First-principles data

Compound; Case; Functional; Remark; Result
a-SiO2 slab with 4.1 surface OH per nm²; "bis(ethylcyclopentadienyl)ruthenium adsorbed on a full inhibitor layer of butylphosphonic acid (bound by BuPO3H2 + OH* → PC4H10O3* + H2O; 3.4 per nm²), 10 Pa gas pressure, 1.45 nm² cell"; transition-state theory on HSE06-D3(BJ)//r2SCAN+rVV10; "not checked against measurements; one patch of a glass that a learned potential made; the slab has a lower form; with estimated vibrations"; log10 of the equilibrium fractional coverage by the intact molecule, ignoring reactions (250 °C) -8.0
clean (110) facet of W; bis(acetylacetonato)dioxomolybdenum adsorbed, 10 Pa gas pressure, 1.48 nm² cell; transition-state theory on optB88-vdW//r2SCAN+rVV10; "not checked against measurements; the adsorbed molecule has a nearly broken bond"; log10 of the equilibrium fractional coverage by the intact molecule, ignoring reactions (250 °C) 0.0
a-Al2O3 slab with 7.2 surface OH per nm²; "WCl5 adsorbed on a full inhibitor layer of acetylacetone (enol) (bound by Hacac + OH* → C5H7O2* + H2O; 3.6 per nm²), less one molecule per cell,, 10 Pa gas pressure, 1.11 nm² cell"; transition-state theory on HSE06-D3(BJ)//r2SCAN+rVV10; "not checked against measurements; one patch of a glass that a learned potential made; the slab has a lower form; with estimated vibrations"; log10 of the equilibrium fractional coverage by the intact molecule, ignoring reactions (400 °C) -5.5
a-Si3N4 surface bearing 4.3 NH2 groups and 4.3 NH groups per nm²; "(ethylcyclopentadienyl)(pyrrolyl)ruthenium adsorbed on a full inhibitor layer of acetic acid (bound by AcOH + NH2* → C2H3O2* + NH3; 4.3 per nm²), less one molecule per cell,, 10 Pa gas pressure, 1.16 nm² cell"; transition-state theory on r2SCAN+rVV10; "not checked against measurements; one patch of a glass that a learned potential made; the slab has a lower form; with estimated vibrations"; log10 of the equilibrium fractional coverage by the intact molecule, ignoring reactions (250 °C) -4.8
clean (0001) facet of Ru; "RuO4 adsorbed on a full inhibitor layer of butylphosphonic acid (bound by BuPO3H2 → PC4H10O3* + ½ H2; 5.7 per nm²), 10 Pa gas pressure, 1.57 nm² cell"; transition-state theory on optB88-vdW//r2SCAN+rVV10; "not checked against measurements; each molecule is taken to wait as the bound ion; the adsorbed precursor is ionized, so this holds only at about one per cell; the reference layer relaxed to a lower form; with estimated vibrations"; log10 of the equilibrium fractional coverage by the intact molecule, ignoring reactions (250 °C) -1.0
bare Cu(111); "HfI4 adsorbed on a full inhibitor layer of butanethiol (bound by BuSH → C4H9S* + ½ H2; 6.1 per nm²), 1.48 nm² cell, gas at 10 Pa"; transition-state theory on r2SCAN+rVV10; "not checked against measurements; with estimated vibrations"; log10 of the equilibrium fractional coverage by the intact molecule, ignoring reactions (250 °C) -11.2
a-HfO2 slab with 6.7 surface OH per nm²; butanethiol adsorbed, 10 Pa gas pressure, 1.19 nm² cell; transition-state theory on r2SCAN+rVV10; "not checked against measurements; one patch of a glass that a learned potential made"; log10 of the equilibrium fractional coverage by the intact molecule, ignoring reactions (250 °C) -3.9
clean (110) facet of Mo; "MoOCl4 adsorbed on a full inhibitor layer of ethanol (bound by EtOH → C2H5O* + ½ H2; 5.9 per nm²), less one molecule per cell,, 10 Pa gas pressure, 1.54 nm² cell"; transition-state theory on r2SCAN+rVV10; "not checked against measurements; the adsorbed precursor is ionized, so this holds only at about one per cell; the reference layer relaxed to a lower form; with estimated vibrations"; log10 of the equilibrium fractional coverage by the intact molecule, ignoring reactions (400 °C) 0.0
H-passivated Si(100)-2×1 with each dimer atom bonded to one H; SiCl4 adsorbed, 10 Pa gas pressure, 1.18 nm² cell; transition-state theory on r2SCAN+rVV10; not checked against measurements; log10 of the equilibrium fractional coverage by the intact molecule, ignoring reactions (250 °C) -9.6
model native oxide of Mo: a-MoO3, 4.1 OH nm⁻²; tris(acetylacetonato)ruthenium adsorbed, 10 Pa gas pressure, 1.46 nm² cell; transition-state theory on r2SCAN+rVV10; "not checked against measurements; an electron probably moves on adsorption; one patch of a glass that a learned potential made; the adsorbed molecule is an ion"; log10 of the equilibrium fractional coverage by the intact molecule, ignoring reactions (250 °C) -0.1
a-TiO2 slab with 4.1 surface OH per nm²; "MoO2Cl2 adsorbed on a full inhibitor layer of bis(dimethylamino)dimethylsilane (bound by SiMe2(NMe2)2 + H* → SiC4H12N* + C2H7N; 2.0 per nm²), 10 Pa gas pressure, 1.46 nm² cell"; transition-state theory on r2SCAN+rVV10; "not checked against measurements; one patch of a glass that a learned potential made; with estimated vibrations"; log10 of the equilibrium fractional coverage by the intact molecule, ignoring reactions (400 °C) -4.1
bare TiN(100) slab; "tricarbonyl(trimethylenemethane)ruthenium adsorbed on a full inhibitor layer of butylphosphonic acid (bound by BuPO3H2 → PC4H10O3* + ½ H2; 5.6 per nm²), 10 Pa gas pressure, 1.78 nm² cell"; transition-state theory on r2SCAN+rVV10; "not checked against measurements; its electronic state is in doubt; with estimated vibrations"; log10 of the equilibrium fractional coverage by the intact molecule, ignoring reactions (250 °C) -11.0